Calculated properties

crystal & symmetry & theory & result \\
\hline
orthorhombic ZnAgCu2 & Cmcm & r²SCAN & mean Bader charge (Cu) -0.01 e; mean Bader charge (Ag) -0.26 e; mean Bader charge (Zn) 0.28 e \\
rhombohedral Al8Hf3Y & R3m & r²SCAN & states at the Fermi level 0.36 per eV per atom \\
monoclinic Ga3Mn2Cr4N3 & C2/c & r²SCAN & nearest neighbours (Cr–N) 1.98 Å; nearest neighbours (Mn–N) 2.10 Å; nearest neighbours (Mn–Ga) 2.66 Å \\
CsFeI4 & P21/c & r2SCAN+U+rVV10 & Curie Weiss temperature -105 K \\
orthorhombic InScMnTe3 & Cmcm & r2SCAN+rVV10 & formation energy -0.8 eV/atom \\
Cu2HgSnSe3S & Cm & r²SCAN & elastic constant (C44) 30.7 GPa; elastic constant (C55) 30.0 GPa; elastic constant (C66) 13.6 GPa; elastic constant (C15) -0.6 GPa; elastic constant (C25) 0.5 GPa; elastic constant (C35) -0.3 GPa \\
orthorhombic AlGaCu2Sr2O7 & Ima2 & r²SCAN & volume 12 Å³/atom \\
orthorhombic InNi2Ho2 & Cmmm & r²SCAN & interband ε2 (3 eV) 11; interband ε2 (5 eV) 7.0 \\